First-principles data

According to PBEsol, the band of the O-H stretch of OH bonded to Ga and In (one mode per cell) at the reacting site after the step O-H* + AlMe3 → O-AlMe2* + CH4 on amorphous InGaZnO4 with 6.9 OH per nm² (1.2 nm² cell) (remark: such values missed their lab check in r2SCAN+rVV10; one small patch, and a learned potential made the glass; the product may have lower forms) has a harmonic frequency of 3687 cm⁻¹.
According to harmonic transition-state theory on optB88-vdW//rev-vdW-DF2, CH₃OH* dissociation into CH₂OH* + H* on the Mo(110) surface at an acac coverage of 2.3 nm⁻² (1.75 nm² cell, acac: acetylacetonate) (remark: the same calculation in rev-vdW-DF2 missed its lab check on clean surfaces' barriers; the layer has a lower arrangement that the search missed; the barrier may be too high, as the path starts above the reactants' lowest state; any barrier to entering the layer is left out) has a log10 of the unblocked reaction probability per gas-surface encounter at 300 °C (no blocking by the layer) of -7.2.
At the HSE06 on r2SCAN geometries level, a Ga atom (bonded to 4 O; 3.31 Å from the defect) at interstitial H (charge -1; as a hydroxyl; nearest metals Ga at 2.4 Å, Ga at 2.4 Å, Ga at 2.9 Å, Ga at 3.3 Å and Ga at 3.4 Å) in a-Ga₂O₃ (remark: such values missed their lab check; a learned potential made the glass; metals trap two of the electrons; includes a lasting rearrangement of the glass) shows a ⁷¹Ga C_Q of 9.8 MHz.
According to RPBE//rev-vdW-DF2, the reaction 4 HfCpCl3(g) + 1/2 H2(g) + 2 SiH4(g) → HfSi2(s) + 3 HfCl4(g) + 17/2 C2H2(g) + 3 CH4(g) (remark: this method missed its lab check, putting depositions too far uphill) has an electronic energy of reaction of 15.30 eV, a Gibbs free energy change at 200 °C for gaseous reactants and products each at 1 bar of 8.84 eV, a Gibbs free energy change at 300 °C for gaseous reactants and products each at 1 bar of 7.55 eV and a Gibbs free energy change at 400 °C for gaseous reactants and products each at 1 bar of 6.26 eV.
According to DD-PBE0 on HSE06 geometries, a technetium substitutional on gallium in zinc-blende GaP (F-43m) (charge -1, spin 1/2, about C3v symmetry, nucleus: P with 4 Ga at 2.35 to 2.36 Å, 5.88 Å from the atom with the most spin, mean of 3 alike) (remark: the isotropic part lacks core polarization) has an isotropic component of the phosphorus-31 hyperfine tensor of 56.1 MHz and a b(³¹P) (A∥ = a + 2b) of 2.22 MHz.
According to ωB97M-V//ωB97X-D3(BJ), gaseous Mo(cyclo[C(CH2)CHCHCHCHCH])(PhMe) has a spin multiplicity M of the ground electronic state of 2.
At the HSE06 on r2SCAN geometries level, a Zn atom (bonded to 4 O; 3.11 Å from the defect) at an O vacancy (charge +2; the missing O was bonded to 2 In and 2 Zn; nearest metals In at 2.0 Å, In at 2.2 Å, Zn at 2.6 Å, Zn at 2.9 Å and Zn at 3.1 Å) in a-InGaZnO (In:Ga:Zn = 3:1:1) (remark: such values missed their lab check; a learned potential made the glass; includes a lasting rearrangement of the glass) shows an electric quadrupole interaction constant C_Q(⁶⁷Zn) of -10.6 MHz.
At the r2SCAN on HSE06 geometries level, a vanadium-on-Si substitution neighboring a vacant Si site in 4H-CSi (4H polytype, charge -1, spin 1, on the hexagonal site of Si and the quasi-cubic site of Si, about Cs symmetry, nucleus: C with 3 Si at 1.83 Å, 3.33 Å from the atom with the most spin, mean of 2 alike) (remark: in a test radical the isotropic part was over 25% off the all-electron value) shows a ¹³C Fermi contact term a of 77.4 MHz and a dipolar part of the ¹³C hyperfine interaction, (A∥ − A_iso)/2 of 22.6 MHz.
At the r2SCAN+rVV10 level, the reaction Sn-O + H2 → Sn-H + H-O of one molecule with one Sn-O bond in ZnSnO₃ (amorphous) (at one 1.96 Å bond picked for a low transition state, with the attacked Sn bonded to 5 O, and the leaving O to 2 Zn and 1 Sn at angles of 104° and 124° to the bond) (remark: a learned potential made the glass; the energy may include a settling of the glass) shows a ZPE correction to the energy of the unreacted molecule next to the bond (relative to the free gas and bare glass) of 0.18 eV.
According to r2SCAN+rVV10 on rescaled rev-vdW-DF2 geometries, outward diffusion of N at the ferromagnetic Co(0001) surface (the most weakly bound atom of an adsorbed layer of 10.5 N atoms/nm² (5 per cell), with the others left on the surface, from its most stable site 2.15 to 4.3 Å deep to that up to 2.15 Å deep) (remark: not checked against measurements) has an overall activation energy (no ZPE) of 1.49 eV.
According to harmonic transition-state theory on optB88-vdW//rev-vdW-DF2, the reaction Ir(C2H4)2(Cp)* → Ir(C2H4)2* + (Cp)* on Ir(111) precovered with 7.4 O per nm² (1.61 nm² cell) (remark: the same calculation in rev-vdW-DF2 missed its lab check on clean surfaces' barriers; the barrier may be far too high, as the path may not begin at the reactant's lowest pose; any barrier to entering the layer is left out; DFT didn't follow the whole path; may be too fast, as any rise to the separated fragments isn't counted) has a log10 of the unblocked reaction probability per gas-surface encounter at 300 °C (no blocking by the layer) of -5.7.
At the r2SCAN+rVV10 level, one CO2 molecule in amorphous SiCN:H dielectric whose H atomic fraction is 39% (represented by Si₃₆N₂₂C₂₈H₅₄) (at one cell's bottleneck, in a ring of 14 Si, 8 C and 6 N atoms, centred 1.98 Å from the nearest atom of the undisturbed glass, closest contact O to H 2.27 Å, at the transition state) (remark: the glass is a bond-switching model; for the intact gas, which may also react with the glass) shows an ω_harm of the guest (7th highest mode, fixed host) of 130 cm⁻¹ and an ω_harm of the guest (8th highest mode, fixed host) of 50 cm⁻¹.
According to PW6B95-D3(BJ)//ωB97X-D3(BJ), the gas-phase ligand exchange Ti(N(CH3)2)3Cp + SiH2Cl2 → Ti(N(CH3)2)2CpCl + SiH2ClN(CH3)2 (remark: not checked against measurements) has an enthalpy change of the reaction at 298 K of -86.7 kJ/mol.
At the optB88-vdW//rev-vdW-DF2 level, Al(dmap)(CH3)2 adsorbed on Al/Ni-terminated NiAl(110) precovered with 2.4 dmap per nm² (1.64 nm² cell, dmap: 1-dimethylamino-2-propoxide) (remark: the same calculation in rev-vdW-DF2 missed its lab check on clean surfaces; the layer has a lower arrangement that the search missed) shows an adsorption energy ΔE_ads (exothermic negative) of -0.75 eV.
At the r2SCAN level, a Fᵢ center in ordered Mg₀.₅Zn₀.₅O (Pmc2₁, No. 26) (an ordered alloy) (remark: a lower state may be missing; the guest may have taken a host atom's site) shows a number of singly occupied orbitals in the +1 charge state of 0.0.
At the r2SCAN level, one impact of a neutral 15 eV Ar atom on initially bare Cu(111) after adding 9.1 Cl per nm² (incident along the normal, on a line that passes 0.84 Å from Cl 1.6 Å above the top and 0.17 Å from Cu 0.4 Å below the top, slab at 0 K, at the moment of the greatest force on the projectile) (remark: not checked against measurements; one trajectory, not a mean) shows a potential energy with respect to the substrate at rest and the projectile at infinite separation of 6.40 eV.